{"compound": "Bi3MnRh", "space_group": "C2/m", "system": "Re_Mn (10-fold site), 1-in-6 replacement", "method": "AM05", "density of states within about 0.4 eV of the Fermi level [states/eV per atom]": 0.623, "spin polarisation near the Fermi level [%]": -15.42, "net spin moment of the cell [μB]": 18.08, "largest spin moment on one atom [μB]": 3.938}
{"compound": "ordered Zr0.5Ti0.5Ni2Si6", "space_group": "C2/m", "method": "HSE06", "theoretical band gap [eV]": 0.00}
{"compound": "AuTa2W", "space_group": "Ama2", "method": "PET-OMAD-S (machine-learned potential)", "energy of formation [eV/atom]": 0.04}
{"compound": "Ag2MgSn", "space_group": "P4/mmm", "system": "Pb_Sn, 1-in-8 replacement", "method": "r2SCAN", "substitution energy [eV]": 0.24}